Simulation summary

CoFe$_{4}$MnRh$_{2}$ [P4/mmm]; r²SCAN; largest local moment 3.88 μB; magnetic polarization J 2.20 T; magnitude of the spin polarization at the Fermi level 6 %; lowest energy among non-FM spin configurations, referenced to FM 33 meV per magnetic atom
monolayer MoSe2 on NbSe2; r2SCAN+rVV10; rigid work of separation 0.309 J m-2; interlayer distance 3.40 Å; contact work function 5.81 eV; change in vacuum level upon adsorption of the 2D material -0.337 eV